ωB97M(2)//PBE0-D3(BJ) predicts that the gas-phase reaction Sn(NEt2)4 + NH3 → Sn(NH2)(NEt2)3 + HNEt2 (remark: not checked against measurements) has an enthalpy change of the reaction at 298 K of -3.3 kJ mol⁻¹.

PBE0-D3(BJ)//ωB97X-D3(BJ) predicts that the reaction MoF$_6$(g) + SiHCl$_3$(g) → Mo(SiCl$_3$)F$_5$(g) + HF(g) (remark: not checked against measurements) has a ΔH of reaction at 298 K of 81.9 kJ mol⁻¹.